| crystal | symmetry | system | functional | remark | result |
|---|---|---|---|---|---|
| aqueous cleavage of the Sn-O bond of Sn(OH)3-OGa(OH)2(H2O) (a cluster model of an oxide of In, Ga, Zn or Sn, such as IGZO or ITO) by F⁻ | - | extra explicit waters: 3, etchant: 1 M, path: new group binds to the metal first | LC-ωPBE-D3(BJ)/SMD//B3LYP-D4 | this method missed its lab check; includes the metal's uptake of water; the metal may hold too few waters; forms with a further bridge, which can be much lower, were left out | ΔG of the reactant complex vs. separated reactants (25 °C) -57.3 kJ mol⁻¹; Gibbs energy of activation for TS1 measured from the separated reactants (Sn-F formation and H transfer, 25 °C) -20.8 kJ mol⁻¹; Gibbs free energy of the intermediate (bond intact, new non-water ligand on the metal) relative to the separated reactants at 25 °C -74.5 kJ mol⁻¹; G(TS2) − G(separated reactants) for the Sn–O bond-breaking step at 25 °C -27.3 kJ mol⁻¹; ΔG(separated reactants → product complex) at 25 °C -59.9 kJ mol⁻¹ |
| monoclinic ZrO2 | - | germanium substituting for zirconium, charge -1, spin 1/2, about C1 symmetry, nucleus: O with 3 Zr at 2.10 to 2.17 Å, 2.57 Å from the atom with the most spin | DFT-HSE06 | this charge is never the stable one | isotropic ¹⁷O HFCC -57.0 MHz; b(¹⁷O) in A∥ = a + 2b -9.18 MHz; nuclear quadrupole coupling constant of ¹⁷O 0.46 MHz; EFG asymmetry parameter η 0.74; net spin within the atom's Voronoi cell 0.071 electrons; spin-up minus spin-down s occupation in the atom's PAW sphere 0.007 electrons |
| gas-phase reaction Ti(NMe2)3(dmp) → Ti(NMe2)3 + dmp | - | dmp: 3-dimethylaminopropyl | ωB97M(2)//PBE0-D3(BJ) | not checked against measurements | bond strength as the dissociation enthalpy at T = 298 K 290.3 kJ mol⁻¹ |
| diamond cubic Si | Fd-3m | substitutional palladium impurity, charge -1, spin 1/2, about C1 symmetry, nucleus: Si with 4 Si at 2.34 to 2.36 Å, 3.85 Å from the atom with the most spin | r2SCAN on HSE06 geometries | not the lowest state that a search found; the ground state is unsure | net spin within the atom's Voronoi cell 0.036 electrons |
| an O vacancy near the interface of amorphous HfO2 on amorphous InGaZn4O7 | - | 5.4 Å into the amorphous HfO2 from interface 1, at a site bonded to 3 Hf | DFT-HSE06 | one site in one model; one charge is only metastable; the defect moves or rebonds away from this site; not converged with the cell's size; a lower structure may be missing; this method missed its lab check | +2/+1 CTL referenced to the VBM of amorphous InGaZn4O7 5.64 eV; depth of the (+2/+1) defect level below the conduction band edge of amorphous InGaZn4O7 -3.17 eV; +2/+1 CTL referenced to the VBM of amorphous HfO2 5.51 eV; depth of the (+2/+1) defect level below the conduction band edge of amorphous HfO2 0.05 eV; +2/0 CTL referenced to the VBM of amorphous InGaZn4O7 4.58 eV; depth of the (+2/0) defect level below the conduction band edge of amorphous InGaZn4O7 -2.11 eV |
| amorphous SiO2 surface model (OH coverage = 4.1 nm⁻²) | - | band of the bend of CH bonded to two C (the 5th highest in wavenumber of 6 such; one mode per cell) at the reacting site after the step O-H* + SiPh(OMe)3 → O-SiPh(OMe)2* + MeOH, simulation cell of 1.5 nm² | rev-vdW-DF2 | such values missed their lab check in r2SCAN+rVV10; one small patch, and a learned potential made the glass; the product may have lower forms | harmonic normal-mode frequency 914 cm^-1 |
| gas-phase reaction In(CH2SiMe3)Cl2 → InCl2 + CH2SiMe3 | - | - | a collision-limit estimate on CCSD(T)//PBE0-D3(BJ) | not checked against measurements | common logarithm of an upper bound on the high-pressure-limit rate constant in s⁻¹ at 200 °C -10.3; common logarithm of an upper bound on the high-pressure-limit rate constant in s⁻¹ at 300 °C -5.0; common logarithm of an upper bound on the high-pressure-limit rate constant in s⁻¹ at 400 °C -1.3 |
| gas-phase reaction e + PtBr2(CO) → PtBr(CO) + Br⁺ + 2e | - | - | CCSD(T)//ωB97X-D3(BJ) | not checked against measurements; includes a large, rough spin-orbit shift | 0 K thermochemical limit for the reaction 13.86 eV |
| a free-standing (100) film of 8 cation layers cut from tetragonal (P42/nmc) Hf0.5Zr0.5O2 | - | indexed on a 3.6 × 3.6 × 5.2 Å cell, Hf and Zr in alternate planes, with 1 × (O replaced by NH) on each face per 37 Å² cell | PBEsol on r2SCAN+rVV10 geometries | not checked against measurements; the film left that phase as it relaxed, and what it became depends on the search | surface excess energy per unit area, averaged over the top and bottom surfaces and referenced to the crystal and free NH3 and H2O at 0 K 1.689 J/m^2; total energy referenced to the monoclinic (P21/c) bulk crystal and isolated NH3 and H2O at T = 0 K 595.6 meV per cation |
| oxygen vacancy (V_O) in amorphous InGaZnO4 quenched at 270 K/ps | - | EF − E_CBM = 0, Δμ = 0 with respect to ½O2 | DFT-HSE06 | a learned potential made the glass; not checked against measurements | σ over samples of min E_f + Em (long-range), charge +2 0.19 eV |
| gas-phase insertion Si(CH3)3(N(CH3)2) + SiCl2 → CH3N(CH3)Si(CH3)2SiCl2CH3 | - | - | PBE0-D3(BJ)//ωB97X-D3(BJ) | - | enthalpy of reaction at 298 K -172.8 kJ mol⁻¹ |
| bare Rh(111) | - | Cl atom (bonded to Si, and to Rh of the surface; one of 3 alike) of intact adsorbed SiCl4, coverage 1.01 per nm² | r2SCAN on r2SCAN+rVV10 geometries | at best metastable, as a reacted form is lower | Bader charge on Cl in the ground state -0.72 e; Bader charge of Cl with the core hole (hole charge included) -0.11 e; Bader electrons gained by the adsorbate upon core-hole creation (overestimates the charge transfer) 0.50 |